First-principles data

With r2SCAN+rVV10, we obtain for VAgCs2S4 [Fddd] a formation enthalpy of -1.16 eV atom⁻¹.
Calculations on ThSe2S [Pnma] with r2SCAN yield a ρ of 6.12 g/cm³, an energy relative to competing phases of -3 meV per atom and a cohesive energy (E_coh) of 5.16 eV atom⁻¹.
With PBE, we obtain for L21 CrRu2Ge a mean atomic volume of 13.5 Å³/atom.
Calculations on PaRbN2 [Imma] (non-spin-polarized) with r2SCAN yield a mean atomic volume of 21.1 Å³/atom.